Simulation summary

vdW-DF3-opt2 run on trigonal La2PBr2 (P-3m1) finished: E_form = -1.86 eV atom⁻¹
DFT-r2SCAN run on monoclinic Sr2V3O9 (Cc) finished: E_form = -2.95 eV atom⁻¹
DFT-r2SCAN run on CoAsS (Pmn21) finished: E_form = -0.48 eV atom⁻¹
DFT-PBEsol run on monoclinic Ti2NbC2 (C2/c) finished: E_form = -0.74 eV atom⁻¹
r²SCAN+U run on rhombohedral GdCuO3 (R-3c) finished: E_form = -2.20 eV atom⁻¹
HSEsol run on Pb7CdSn8Te16 (Cm) finished: E_form = -0.35 eV atom⁻¹
r²SCAN+rVV10 run on orthorhombic MgSbF5 (Cmcm) finished: E_form = -2.98 eV atom⁻¹
DFT-r2SCAN run on orthorhombic La2CuInS5 (Pnma) finished: E_form = -1.70 eV atom⁻¹
r²SCAN+rVV10 run on monoclinic AgCu16Hg8Si7Te24S8 (Cm) finished: E_form = -0.17 eV atom⁻¹
DFT-r2SCAN run on monoclinic Sr2TiRuO6 (C2/m) finished: E_form = -2.77 eV atom⁻¹
DFT-r2SCAN run on cubic CaAcIn2 (Fm-3m) finished: E_form = -0.57 eV atom⁻¹
DFT-r2SCAN run on SrIr2Si2 (I4/mmm) finished: E_form = -0.96 eV atom⁻¹
r²SCAN+rVV10 run on Os3Te8 (R-3) finished: E_form = -0.04 eV atom⁻¹
r²SCAN+U run on CaVSi2O6 (C2/c) finished: E_form = -3.07 eV atom⁻¹
DFT-r2SCAN run on monoclinic FeCo6Zn3 (P21/m) finished: E_form = -0.01 eV atom⁻¹
r²SCAN+D4 run on hexagonal NbTe2 (niobium ditelluride) (P63/mmc) finished: E_form = -0.55 eV atom⁻¹
optB86b-vdW run on TiTe5 (Cmcm) finished: E_form = -0.35 eV atom⁻¹
r²SCAN+rVV10 run on monoclinic ScSbS3 (P21/m) finished: E_form = -1.22 eV atom⁻¹
DFT (LDA) run on hexagonal Ti3SnC2 (P63/mmc) finished: E_form = -0.90 eV atom⁻¹
DFT-r2SCAN run on Ruddlesden–Popper Sr3Ti2O7 finished: E_form = -3.40 eV atom⁻¹
r²SCAN+rVV10 run on monoclinic Y6GaSe4S (C2/m) finished: E_form = -1.92 eV atom⁻¹
r²SCAN+rVV10 run on tetragonal HfVGe (P4/nmm) finished: E_form = -0.72 eV atom⁻¹
r²SCAN+rVV10 run on tolovkite (IrSbS) finished: E_form = -0.60 eV atom⁻¹
HSEsol run on monoclinic Cu2HgSnTe2Se2 (C2) finished: E_form = -0.32 eV atom⁻¹